Simulation summary

Compound  Symmetry  Case  measured  Functional  Calculated bandgap energy [eV]
InGaAlN3  P3m1  +1.5% biaxial strain in the (0001) plane  -  GW (G₀W₀@PBE)  1.7
CuAu-type In0.5Ga0.5P  -  -  In0.5Ga0.5P (phase not stated): band gap = 1.8 eV  MS2  1.2
GeO2  C2/c  -  GeO2 (rutile, P42/mnm): band gap = 4.68 eV  HSE06 hybrid DFT  5.6
ordered Hf0.25Zr0.5Ti0.25N  P2/m  +3.6% equibiaxial strain in (001)  -  LAK  0.0
PbAgLi2  F-43m  -  -  AM05  0.0
BiSbO4  Cmmm  +1.6% [010] uniaxial strain  -  DFT (PBE)  0.9
BiAlSb2Te6  R3m  +0.8% biaxial strain in the (0001) plane  -  rev-vdW-DF2  0.0
GeSi2N4  P21/m  +1% uniaxial strain along [001], other dimensions held  -  DFT (PBE)  3.4